Within optB88-vdW//rev-vdW-DF2, H–Si bond scission of SiH* to H* + Si* over Mo(110) (remark: the same calculation in rev-vdW-DF2 missed its lab check) is found to have an activation barrier from the adsorbed reactant of 0.35 eV.
the elementary step CH3C(CH)OH* + * → CH2C(CH)OH* + H* on Ni(111) was studied in rev-vdW-DF2 (remark: this method missed its lab check), where its activation barrier from the adsorbed reactant equals 0.65 eV.
the dissociation of adsorbed CHCHC into adsorbed CCHC and H on CN-precovered Rh(111) (2.0 CN per nm²) (cell cross-section 1.01 nm^2) was studied in r²SCAN+rVV10//rev-vdW-DF2 (remark: the same calculation in rev-vdW-DF2 missed its lab check on clean surfaces' barriers; the slab's lower magnetic state isn't used), where its activation barrier from the adsorbed reactant equals 0.84 eV, its reverse activation barrier from the separately adsorbed products equals 0.44 eV and its energy of the transition state less that on the clean surface, both relative to the gas equals 0.10 eV.
CH2NH* → CH2* + NH* on Si-terminated CoSi2(111) was studied in optB88-vdW//rev-vdW-DF2 (remark: the same calculation in rev-vdW-DF2 missed its lab check; the barrier may be too low, as DFT didn't follow the whole path), where its activation barrier from the adsorbed reactant equals 1.10 eV and its energy of the transition state relative to the gas-phase reactant equals -0.48 eV.
Within rev-vdW-DF2, the reaction Mo(N(CH3)2)(NH)* → Mo(N(CH3)2)N* + H* on Mo/N-terminated β-Mo2N(001) (remark: this method missed its lab check) is found to have an activation barrier from the adsorbed reactant of 1.24 eV.
Within rev-vdW-DF2, CH2OH* → CH2* + OH* on Al/Rh-terminated RhAl(110) (remark: this method missed its lab check) is found to have an activation barrier from the adsorbed reactant of 0.53 eV.
Within RPBE//rev-vdW-DF2, dissociation of adsorbed CH3NHCH2 into adsorbed CH3NHCH and an adsorbed H atom on Ni-terminated δ-Ni2Si(100) (axes b < a < c) is found to have an activation barrier from the adsorbed reactant of 0.83 eV.
Within r²SCAN+rVV10//rev-vdW-DF2, the reaction CCHC(C)O* → CHC* + CCO* on Ru(10-11) (remark: the same calculation in rev-vdW-DF2 missed its lab check) is found to have an activation barrier from the adsorbed reactant of 0.80 eV.
Within rev-vdW-DF2, PH3(ads) → PH2(ads) + H(ads) on NiAl(110) with mixed Al/Ni termination (remark: this method missed its lab check) is found to have an activation barrier from the adsorbed reactant of 0.27 eV and an energy of the transition state relative to the gas-phase reactant of -0.65 eV.
Al(CH3)F2* -> Al(CH3)F* + F* on γ-TiAl(110) with Al termination was studied in rev-vdW-DF2 (remark: this method missed its lab check), where its activation barrier from the adsorbed reactant equals 0.61 eV and its energy of the transition state relative to the gas-phase reactant equals -1.27 eV.
Within optB88-vdW//rev-vdW-DF2, the reaction MoOI2* → MoOI* + I* on Si-terminated hexagonal MoSi2(10-11) (remark: the same calculation in rev-vdW-DF2 missed its lab check; the barrier may be too low, as DFT didn't follow the whole path) is found to have an activation barrier from the adsorbed reactant of 0.73 eV.
Within RPBE//rev-vdW-DF2, Cl atom transfer from adsorbed SiClI3 to the Si-terminated NiSi2(111) surface, leaving SiI3* (remark: a lower path, on which other bonds change too, may exist; the reactant is unbound in this method, so this means little) is found to have an activation barrier from the adsorbed reactant of 0.71 eV.
SiClI3(ads) → SiI3(ads) + Cl(ads) on CoSi(100) with mixed Co/Si termination was studied in RPBE//rev-vdW-DF2 (remark: an adsorbate has partly split), where its activation barrier from the adsorbed reactant equals 1.00 eV.
the reaction SiH2CH3* → CH3* + SiH2* on Si-terminated TiSi(210) (axes b < c < a) was studied in rev-vdW-DF2 (remark: this method missed its lab check), where its activation barrier from the adsorbed reactant equals 1.29 eV.
Within r²SCAN+rVV10//rev-vdW-DF2, the reaction CH3NH2* → CH2NH2* + H* on N/Ti-terminated TiN(100) (remark: the same calculation in rev-vdW-DF2 missed its lab check) is found to have an activation barrier from the adsorbed reactant of 1.56 eV and an energy of the transition state relative to the gas-phase reactant of 0.45 eV.
the reaction SiHF* → SiH* + F* on Si-terminated Mo3Si(110) was studied in r²SCAN+rVV10//rev-vdW-DF2 (remark: the same calculation in rev-vdW-DF2 missed its lab check), where its activation barrier from the adsorbed reactant equals 0.79 eV.
RuCl2(CO)2* → RuCl2(CO)* + CO* on Al-terminated RuAl(100) was studied in rev-vdW-DF2 (remark: this method missed its lab check), where its activation barrier from the adsorbed reactant equals 1.37 eV.
F atom transfer from adsorbed TaF5 to the Si-terminated TaSi2(10-12) surface, leaving TaF4* was studied in optB88-vdW//rev-vdW-DF2 (remark: the same calculation in rev-vdW-DF2 missed its lab check; the barrier may be too low, as DFT didn't follow the whole path), where its activation barrier from the adsorbed reactant equals 0.45 eV and its energy of the transition state relative to the gas-phase reactant equals -0.41 eV.
Within rev-vdW-DF2, the reaction CpH* → (Cp)* + H* on Si-terminated IrSi(011) (axes b < a < c) (remark: this method missed its lab check) is found to have an activation barrier from the adsorbed reactant of 0.99 eV and an energy of the transition state relative to the gas-phase reactant of -0.89 eV.
Within RPBE//rev-vdW-DF2, CH2CC(ads) → CHCC(ads) + H(ads) on NiSi(111) with mixed Ni/Si termination is found to have an activation barrier from the adsorbed reactant of 0.94 eV.
the surface reaction Ta(NH2)(HI)I* → Ta(NH2)I* + HI* on the N termination of ε-phase TaN(10-11) was studied in optB88-vdW//rev-vdW-DF2 (remark: the same calculation in rev-vdW-DF2 missed its lab check; only an estimate, as no saddle converged), where its activation barrier from the adsorbed reactant equals 0.28 eV.
Within r²SCAN+rVV10//rev-vdW-DF2, CH3CCH(ads) → CH3CC(ads) + H(ads) on CoAl(110) with mixed Al/Co termination (remark: the same calculation in rev-vdW-DF2 missed its lab check; the slab's lower magnetic state isn't used) is found to have an activation barrier from the adsorbed reactant of 1.08 eV and an energy of the transition state relative to the gas-phase reactant of -2.24 eV.
Within rev-vdW-DF2, the reaction CH2CHCH2* → CH2CCH2* + H* on Ir(211) (remark: this method missed its lab check) is found to have an activation barrier from the adsorbed reactant of 0.71 eV.
the formation of 2 boron adatoms from adsorbed B2 on silicon-terminated tetragonal WSi2(112) was studied in RPBE//rev-vdW-DF2 (remark: the surface itself rearranges; the barrier may be too low, as DFT didn't follow the whole path), where its activation barrier from the adsorbed reactant equals 1.69 eV.